Simulation summary

- Mg32C15Sb (#229): r2SCANh calculated E_gap 0.00 eV
- La2Pd4Al3 (#64), (150) surface plane: r2SCAN vacuum work function 3.28 eV
- strontium orthogermanate (#14): HSE06 calculated direct band gap 5.48 eV, calculated band gap with SOC 5.48 eV, calculated density 4.94 g/cm3, decomposition energy ΔE_d (compound minus competing phases) -43 meV atom⁻¹
- Ir3Zn (#44): PBEsol modulus of rigidity 136 GPa, Young modulus 355 GPa
- CaY2O4 (Fd-3m), (100) surface: band alignment (HSE06, as a correction to r2SCAN) HSE06 conduction band offset relative to GaN 3.03 eV, HSE06 valence band offset (hole barrier) from GaN -0.42 eV, HSE06 barrier min(Φ_e, Φ_h) for injection from GaN at the most stable surface -0.42 eV
- Rb2CaF4 (#139): r2SCAN+rVV10 bulk modulus 44 GPa
- Ti2VC3 (#164): r2SCAN modulus of rigidity 210 GPa, Young modulus 506 GPa
- stannite Cu2CdSiTe4: r2SCAN+rVV10 calculated density 5.85 g/cm3, decomposition energy ΔE_d (compound minus competing phases) 8 meV atom⁻¹, cohesive energy per atom 3.24 eV/atom [expt.: density 5.8811 g/cm³ (tetragonal, calculated from X-ray cell)]